Zn atom inserted into amorphous TiO<sub>2</sub>, E<sub>F</sub> = E<sub>CBM</sub> − E<sub>g</sub>/2 by DFT (r2SCAN) (remark: not checked against measurements; a learned potential made the glass) -> preferred charge state 2 e
SnBr4 adsorbed on hydroxylated α-Al2O3(0001), with 15.3 bridging OH per nm², coverage 0.73 per nm², intact by ωB97M-V//r2SCAN+rVV10 (remark: not checked against measurements; a bond of the surface opens) -> adsorption energy (negative if bound) -0.83 eV